crystal  system  functional  remark  result
monolayer of MoS2  one impact of a neutral 25 eV Ar atom, incident along the normal, aimed at a point 0.1 Å from the highest Mo atom, on a line that passes 1.77 Å from S at the top and 1.80 Å from S at the top, slab at 0 K, depths below the host's highest atom, negative above it  r2SCAN molecular dynamics  one trajectory, not a mean  substrate kinetic energy Ek at 1.2 fs 0.00 eV; substrate kinetic energy Ek at 7.1 fs 0.00 eV; substrate kinetic energy Ek at 13.1 fs 0.01 eV; substrate kinetic energy Ek at 19.4 fs 0.22 eV; substrate kinetic energy Ek at 27 fs 2.17 eV; substrate kinetic energy Ek at 38.4 fs 6.95 eV
Rh(100) slab with a single As-for-Rh substitution at 3.7 Å depth  -  rev-vdW-DF2  this method missed its lab check on pure metals  substitutional incorporation energy (As source: gaseous AsH3 minus 3/2 H2, Rh sink: crystalline Rh) -0.81 eV
HCN adsorbate on CoSi2(111), Si-terminated  -  rev-vdW-DF2  -  closest C(ads)–Si(surf) contact 1.95 angstrom; closest C(ads)–Co(surf) contact 2.07 angstrom; closest N(ads)–Si(surf) contact 1.74 angstrom; closest N(ads)–Co(surf) contact 2.04 angstrom; C-H bond length of the adsorbed species 1.10 angstrom; C-N bond length of the adsorbed species 1.31 angstrom
Y-doped layered hexagonal AlN (16.7% of cation sites, layers held flat)  wz (0001) in-plane lattice, ε∥ = -2%, 1 SQS, Al40Y8N48  r2SCAN+rVV10  -  effective coordination number (ECN) of Al 3.3; mean bond length at Al sites 1.803 angstrom; effective coordination number (ECN) of Y 4.1; mean bond length at Y sites 2.161 angstrom; effective coordination number (ECN) of N 3.0; mean bond length at N sites 1.814 angstrom